- polar orthorhombic (Pca21) Hf0.75Zr0.25O2 with uncompensated vacancies on 1.56% of the O sites, stress-free, one quasi-random Hf24Zr8O63 cell: hybrid DFT (HSE06) (remark: not checked against measurements) calculated band gap E_g (counting any defect levels) 2.41 eV
- an isolated pair of neutral Ru and Hg atoms, lowest electronic state found, head-on collision, by centre-of-mass energy: scalar-relativistic LDA (remark: not checked against measurements) distance of closest approach at 1000 eV 0.742 Å, distance of closest approach at 3000 eV 0.544 Å
- reaction RuO(Cp)* → Ru(Cp)* + O* on Ru(10-11): rev-vdW-DF2 (remark: this method puts whole depositions too far uphill) reaction energy with each species adsorbed separately -0.54 eV
- Rh(111) with adsorbed Rh(CH₂CHCH)(CO)₂: r2SCAN+rVV10//rev-vdW-DF2 (remark: the same calculation in rev-vdW-DF2 missed its lab check; the slab's lower magnetic state isn't used) E_f (vs. Rh(s), CH₄(g), H₂O(g), H₂(g)) 5.15 eV
- C substituting for Si at the coincidence interface of B20 CoSi(001) with O-terminated α-quartz SiO2(0001), one solute atom per 1.54 nm², matched at 8:7 surface cells, rotated by 0°, SiO2 strained by 2.9% and 1.8%: DFT (r2SCAN) (remark: this method missed its lab check; an idealized interface, with no sites tried inside the SiO2; the partner has distorted; the host has moments that may be an artifact; the interface was relaxed in a higher electronic state; the conductor would break within itself first; the fracture surfaces are metastable; the bare oxygen-rich face may have a lower form) Rice-Wang change in work of separation per solute atom, solute on the CoSi fracture surface (negative if embrittling) -1.33 eV, solute-induced change in the work of separation per unit area, with the solute left on the CoSi fracture surface -0.14 J/m2
- melt-quenched amorphous InGaZnO₄ (quench rate 3 K/ps), O atom (bonded to 1 In, 1 Ga and 2 Zn; 3.10 Å from the defect) at an O vacancy holding one H (charge -1; as H on metal; the missing O was bonded to 2 In, 1 Ga and 1 Zn; nearest metals Zn at 1.7 Å, Ga at 1.7 Å, In at 2.0 Å, In at 2.3 Å and Zn at 3.2 Å): DFT (r2SCAN) (remark: not checked against measurements; a learned potential made the glass; it may ionize in a larger cell; metals trap two of the electrons, and in HSE06 such forms are almost never as stable as charge +1; without the cell's charged background, about 0.2 eV higher per unit of positive charge; with the core hole its sign may differ) initial-state ΔBE(O 1s) vs. the O mean in the defect-free film -0.19 eV, O 1s BE shift (initial state only, same atom, defective minus pristine) -0.06 eV
- the gas-phase reaction SeHCl → Se + HCl: ωB97M-V//PBE0-D3(BJ) (remark: not checked against measurements) ΔH(298 K) of reaction 128.0 kJ/mol, free energy change ΔG for the reaction at 298 K, 1 bar 98 kJ/mol, free energy change ΔG for the reaction at 500 K, 1 bar 78 kJ/mol, free energy change ΔG for the reaction at 700 K, 1 bar 57 kJ/mol
- gas-phase reaction SiCl3N(C(CH3)(NCH3))(CH3) → CH3NC(CH3)NCH2 + SiHCl3: r2SCAN+rVV10//PBE0-D3(BJ) (remark: not checked against measurements) enthalpy change for the reaction at 298 K 218.9 kJ/mol
- interstitial O at the Σ5 (210)[001] symmetric tilt grain boundary in RuAl with the CsCl structure, one segregated atom for every 1.19 nm² of boundary: RPBE (remark: not checked against measurements) Rice-Wang embrittlement energy per solute atom, signed negative for embrittlers and positive for cohesion enhancers, solute not redistributed after cleavage -1.56 eV
- pristine molybdenum (110) substrate, F atom (bonded to 3 Mo of the surface) of reacted SiF4 (split into F3Si (on Mo) and F (on Mo)), areal coverage of 0.89 per square nanometer: PBEsol ΔSCF on r2SCAN+rVV10 geometries (remark: its lab check passed, but had no case like this; other products may be lower) F 1s core-level binding energy (CLBE, Fermi-level reference, aligned to one measured peak) 684.73 eV
- gaseous AlH, name: aluminium monohydride: binary-encounter-Bethe (BEB) theory on Hartree-Fock orbitals with an ωB97M-V threshold (remark: not checked against measurements) total electron-impact ionization cross section at 10 eV 0.732 Å², total electron-impact ionization cross section at 12 eV 1.46 Å², total electron-impact ionization cross section at 15 eV 2.42 Å², total electron-impact ionization cross section at 20 eV 3.67 Å², total electron-impact ionization cross section at 30 eV 4.72 Å², total electron-impact ionization cross section at 50 eV 4.90 Å²
- amorphous Ga₂O₃ (a-Ga₂O₃), O vacancy holding one H (charge 0; as H on metal; the missing O was bonded to 3 Ga; nearest metals Ga at 1.6 Å, Ga at 2.0 Å, Ga at 2.1 Å, Ga at 3.3 Å and Ga at 3.4 Å): LAK on r2SCAN geometries (remark: not checked against measurements; a learned potential made the glass; this form is never the stable one in HSE06) overall ESR hyperfine broadening from In, Ga and H nuclei (standard deviation σ) 83.2 mT, root-mean-square width of the entire electron spin resonance spectrum arising from indium, gallium and hydrogen hyperfine interactions (neglecting the nucleus that broadens it most) 37.6 mT, spin participation number divided by the number of atoms in the cell (N ≈ 180) 0.048
- α-Al₂O₃ (R3̄c, No. 167), C at an interstitial site, charge +1, spin 1/2, about C1 symmetry, nucleus: Al with 6 O at 1.84 to 2.03 Å, 2.5 Å from the atom with the most spin: PBEsol on HSE06 geometries (remark: this charge is never the stable one) quadrupole coupling constant C_Q(²⁷Al) 3.24 MHz, net spin within the atom's Voronoi cell 0.008 electrons
- SiO₂(101) (α-cristobalite, NH₂ coverage 4.9 nm⁻²), reaction aniline → NHPh* + H* (by N-H scission, opening one of the surface's Si-O bonds), surface cell area 1.63 nm², p = 10 Pa: transition-state theory on r2SCAN+rVV10 (remark: this method missed its lab check on sticking probabilities; the product can fall back, so it assumes a further step that takes 1 s; the slab has a lower form; the surface is metastable, as it has a lower form; with estimated vibrations) log10 of the net rate per site in s⁻¹ at 150 °C, ignoring competing reactions -22.5, log10 of the net rate per site in s⁻¹ at 250 °C, ignoring competing reactions -20.9, log10 of the net rate per site in s⁻¹ at 350 °C, ignoring competing reactions -19.9, log10 of the net rate per site in s⁻¹ at 450 °C, ignoring competing reactions -19.1
- Ge(110) surface with each topmost Ge atom bonded to one H atom, etch step (*Ge)(*GeH)2GeH + H2O(g) → (*Ge)(*GeH)GeH(OH) + *GeH2 (H2O breaking the Ge-Ge chain bond), periodic slab with a lateral area of 1.36 nm²: transition-state theory on HSE06-D3(BJ)//r2SCAN+rVV10 (remark: r2SCAN+rVV10 missed its lab check on barriers) decadic logarithm of the barrier-crossing frequency per vacant site in s⁻¹ from the gas at 1 Torr and 25 °C -27.3, decadic logarithm of the barrier-crossing frequency per vacant site in s⁻¹ from the gas at 1 Torr and 250 °C -14.5, decadic logarithm of the barrier-crossing frequency per vacant site in s⁻¹ from the gas at 1 Torr and 600 °C -7.6, log10 of the rate constant in s⁻¹ for reaction from the adsorbed state at 25 °C -20.6
- hydroxylated wz-ZnO(0001) (5.6 μ-OH nm⁻²), O atom (in C2H5O3Zn; bonded to O and Zn) of the adsorbed product of the step O-ZnEt* + O3 → O-Zn(OOOEt)* (earlier: ZnEt2 binds at O-H and loses Et as C2H6), areal coverage of 0.92 per square nanometer: HSE06 ΔSCF on r2SCAN+rVV10 geometries (remark: not checked against measurements; the slab has an unscreened polarization field; the product may have lower forms) O 1s core-level shift with respect to O bound to another O in gaseous O₃ -6.62 eV
- reaction WO₃(g) → WO₂(g) + O(g): CCSD(T)//ωB97X-D3(BJ) (remark: not checked against measurements) bond strength (BDE, 0 K) 6.11 eV
- aqueous conversion of [Ru(HO2)(OH)3(H2O)2] (octahedral, triplet, ligand bound by 1 O, protonated at O) to [Ru(HO2)(OH)3(H2O)] (trigonal bipyramidal, singlet, ligand bound by 1 O, protonated at O), balanced by liquid water; ligand, in any protonation state: peroxide: ωB97M-V/SMD//B3LYP-D4 with 12 explicit outer waters and a learned potential's vibrations (remark: not checked against measurements; unsure by about 10 kJ/mol) standard ΔG at 25 °C 21.0 kJ/mol
- ScAuSi (P6̄m2, No. 187), cell and coordinates from the r²SCAN meta-GGA: r2SCAN+SOC specific Sharvin conductance, (0001) plane 0.0626 ×10¹⁵ S/m², specific Sharvin conductance, (101̄0) plane 0.0670 ×10¹⁵ S/m², specific Sharvin conductance, (112̄0) plane 0.0671 ×10¹⁵ S/m², specific Sharvin conductance, (101̄1) plane 0.0697 ×10¹⁵ S/m²
- AlCl₃···N₂H₄ precursor complex on the gas-phase protolysis pathway to Al(NH₂NH)Cl₂ + HCl, spin singlet: ωB97X-D3(BJ) ΔS(298 K, 1 bar) relative to separated reactants -154.0 J/(mol K), Σq_Hirshfeld (atoms of reactant 1) -0.33 e
- MnP-type NiSi, crystal structure from r2SCAN, cell edges b, a, c in order of increasing length: hybrid DFT (HSE06) v_F (Fermi-surface average) 9.52 ×10⁵ m/s
- Si(001)-(2×1) with all other surface sites capped by H, reaction Si3H8(g) → SiH(SiH3)2* + H* (dissociative adsorption) at the two atoms of one dimer (bare Si and bare Si), 2.36 nm² slab cell: transition-state theory on r2SCAN+rVV10 (remark: this method missed its lab check on barriers) log10 of the rate constant in s⁻¹ from the adsorbed state at 800 °C 12.0, log10 of the rate constant in s⁻¹ from the adsorbed state at 1000 °C 12.2
- amorphous In-Ga-Zn-O (In:Ga:Zn = 1:1:2), O atom (bonded to 2 Ga and 1 Zn at 1.82 to 1.95 Å), quenched, defect-free, sample ID 1: DFT (r2SCAN) (remark: such values missed their lab check; a learned potential made the glass) ¹⁷O quadrupolar coupling constant C_Q 4.83 MHz, quadrupole asymmetry parameter η 0.66
- pristine iridium (111) substrate, W atom (in F4W; bonded to 4 F, and to Ir of the surface) of the adsorbed product of the step WF5* → WF4* + F* (earlier: WF6 dissociates at its bond to F), areal coverage of 0.98 per square nanometer: PBEsol ΔSCF on r2SCAN+rVV10 geometries (remark: not checked against measurements; the product may have lower forms; less sure for a transition metal in a compound) ΔBE(W 4f7/2) vs. W bonded to 6 F in gas-phase WF₆, after adding the work function Φ of the adsorbate-free surface -5.55 eV
- amorphous In-Ga-Zn-O (In:Ga:Zn = 1:1:4), Zn atom (with a share of the trapped electrons; neighbours O at 1.98, 2.01 and 2.09 Å; nearest metal Zn at 2.57 Å; 4.43 Å from the defect) at interstitial H (charge -1; as a hydroxyl; nearest metals Zn at 2.5 Å, Zn at 2.5 Å, Zn at 2.5 Å, Zn at 2.6 Å and Zn at 3.1 Å): DFT (r2SCAN) (remark: a learned potential made the glass; metals trap two of the electrons, and in HSE06 such forms are almost never as stable as charge +1) change in s-orbital occupation in the atomic sphere relative to the same atom in the defect-free structure 0.07
- acetic acid (HAc) on a bare (110)-oriented RuO₂ substrate, molecularly adsorbed at 0.85 per nm²: vdW-DF2 (remark: at best metastable, as a reacted form is lower in r2SCAN+rVV10) shortest O_ads–Ru_surf bond distance 2.15 Å
- Cu (Fm3̄m, No. 225), (111) cleavage through a layer of substitutional In on Cu sites, 4.52 In atoms/nm² (1 per 4 primitive surface cells), charge-neutral supercell, cleaved between atomic layers 2.06 Å apart: RPBE on rescaled r2SCAN geometries (remark: not checked against measurements) change in the work of rigid separation from the pure host value, per indium atom -0.71 eV, ideal cleavage strength (rigid separation, estimated at the opening where the r2SCAN stress peaks) 13.9 GPa, estimated change in peak cohesive stress (σ_max − σ_max,pure)/σ_max,pure at the r2SCAN peak-traction opening -19.5 %
- polar o-HfO₂ with 6.25% of the cations replaced by Ti, uniform switching through the tetragonal structure, (111) film, ε_biax = +1%, one quasirandom Hf₃₀Ti₂O₆₄ cell: DFT (PBEsol) (remark: not checked against measurements; the tetragonal structure is distorted) polarisation switching barrier 71.4 meV per formula unit, relative energy of the reversed state (initial state = 0, dopants not redistributed) 3.6 meV per formula unit, P_sp (half the switching charge along c) 51.5 μC/cm²
- alpha-TeO₂, substitutional Al impurity at the Te site, μ_i = μ_i(pure element) for every species: r2SCAN with HSE06 band edges (remark: not checked against measurements) energy of defect formation with the Fermi level at the gap centre -4.42 eV, q minimizing the formation energy E_f(q) at E_F = E_g/2 above the VBM -1 e
- free-standing (1̄11) slab of monoclinic (P21/c) HfO₂ with 8 cation layers, double-sided H₂O adsorption, 4 per side per 44 Å² cell: PBEsol on r2SCAN+rVV10 geometries (remark: not checked against measurements; some molecules are loosely bound and turn easily; sensitive to the arrangement of H) abs(E_vac(top face) − E_vac(bottom face)) 0.00 eV
- the transition state of the gas-phase reaction Al(CH3CH(CH3)O)(CH3)2 + SiH(NH2)3 → AlH(CH3CH(CH3)O)(CH3) + Si(CH3)(NH2)3, singlet path; second reactant: a molecular model of a hydride on nitride; surface modeled: silicon nitride: ωB97X-D3(BJ) (remark: another of the model's groups binds in the highest saddle, which may lie too low) r_Si–C (forming bond) 1.97 Å, Mayer's bond order for the nascent silicon-carbon bond 0.93
- GaAl7N8 (Cm), Hf on Al's site, an ordered alloy, on the 4b site with 4 N neighbours at a mean 1.89 Å: DFT (r2SCAN) Q_Bader(Hf), q = +1 2.35 e